Computed values

With DD-PBE0 on HSE06 geometries, we obtain for a scandium substitutional on hafnium in hafnium zirconate (HfZrO4) [Pc] (polar orthorhombic phase, Hf/Zr in alternating (001) planes, q = +1, S = 1, approx. C1 symmetry) (remark: a lower, rearranged state exists) a total hafnium spin population of -0.02 electrons, a total oxygen spin population of 2.08 electrons, a total scandium spin population of -0.02 electrons and a total zirconium spin population of -0.04 electrons.
Calculations on a pair made of a strontium substitutional on hafnium and a tungsten substitutional on hafnium in baddeleyite-type hafnium(IV) oxide (charge state -1, total spin 1/2, approximate point group C1) with PBEsol on HSE06 geometries yield a total hafnium spin population of 0.06 electrons, a total oxygen spin population of 0.28 electrons, a total strontium spin population of 0.00 electrons and a total tungsten spin population of 0.66 electrons.
With DD-PBE0 on HSE06 geometries, we obtain for a pair made of an yttrium substitutional on hafnium and an yttrium substitutional on hafnium in zircon-type hafnium(IV) silicate (charge state 0, spin S = 1, roughly C2h local symmetry) a total hafnium spin population of -0.01 electrons, a total oxygen spin population of 2.05 electrons, a total silicon spin population of -0.03 electrons and a total yttrium spin population of -0.02 electrons.